First-principles data

LaAgOTe (space group P4/nmm), nitrogen substitutional on tellurium by r2SCAN with HSE06 band edges → (-1/0) thermodynamic transition level above the valence band edge 0.03 eV, (-1/0) thermodynamic transition level below the conduction band edge 2.37 eV
Hf3GeO8 (space group I-42m), vacant oxygen site, lattice site 8i, frac. coords [0.21, 0.21, 0.41] by r2SCAN with HSE06 band edges → ZPL (h⁺ capture at q = +1) 3.32 eV, Franck–Condon shift for hole capture at charge +1 2.30 eV, mean phonon energy Eph for capture of a hole by the +1 charge state 33 meV, lower limit of the Huang-Rhys parameter for hole capture at q = +1 70.7, classical hole capture barrier (q = +1) 0.11 eV, PL peak position for radiative hole capture by the +1 charge state 1.02 eV
Ba2CaSeO6 (space group Fm-3m), (100) surface, ending in O over 2 Ba, from the bulk band edges by DFT-HSE06 → ionization potential (IP) 4.94 eV
rock-salt yttrium monobismuthide, (100) slab, outermost layer YBi, subsurface YBi by r2SCAN+rVV10 → half the trace of the surface stress tensor (tensile positive) 1.1 N/m
low quartz (silicon(IV) oxide), arsenic substitutional on silicon next to a vacant silicon site by PBE0 (remark: As_Si–v_Si(+1) may not be converged) → binding energy of the complex for As_Si^{+1} + Va_Si^{0} ⇌ (As_Si–Va_Si)^{+1} (isolated defects minus complex) 0.89 eV
YBS3O12 (space group C2/c), chlorine substitutional on oxygen, at (0.15, 0.15, 0.32), Wyckoff 8f by r2SCAN with HSE06 band edges (remark: further charges may be stable) → (-1/+1) thermodynamic transition level above the valence band edge 3.36 eV, (-1/+1) thermodynamic transition level below the conduction band edge 4.21 eV
MgB2C2 (space group Cmce), vacant boron site, 8f position, fractional coordinates 0, 0.09, 0.22, synthesis conditions most favouring the defect by r2SCAN with HSE06 band edges (remark: further charges may be stable) → E_f(q = -3, EF = E_VBM) 8.85 eV
beta-trisilicon tetranitride (space group P6_3/m), hydrogen interstitial next to a hydrogen interstitial by DFT-HSE06 (remark: shallow levels aren't counted) → max. stable charge state 2 e, most negative thermodynamically stable charge state -2 e
Ca3B2N4 (space group Pnnm) by r2SCAN with HSE06 band edges (remark: only lower bounds) → n-type doping limit (E_CBM − EF) -0.28 eV
MgBeSe2 (space group I-42d), interstitial Be by r2SCAN with HSE06 band edges → free-to-bound emission linewidth at 300 K (hole capture in charge state 0) 0.63 eV
BeZnSi2P4 (space group I-4), vacant phosphorus site by r2SCAN with HSE06 band edges → zero-phonon line (ZPL) for electron capture at q = +1 1.00 eV, reorganisation energy λ for electron capture by a centre of charge +1 0.25 eV, mean phonon energy ħω for electron capture at q = +1 36 meV, classical energy barrier to non-radiative electron capture by the defect in charge state +1 0.56 eV, PL peak position for radiative electron capture by the +1 charge state 0.75 eV, FWHM at 300 K of the luminescence from electron capture by a centre of charge +1 0.29 eV
strontium vanadate fluorapatite (Sr5V3O12F), gadolinium substitutional on strontium, site multiplicity 6, Wyckoff letter h, frac. coords 0.01 0.25 0.25 by r2SCAN with HSE06 band edges (remark: further charges may be stable) → number of unpaired electrons outside 4f shells in charge state +1 0.00, number of unpaired electrons outside 4f shells in charge state 0 1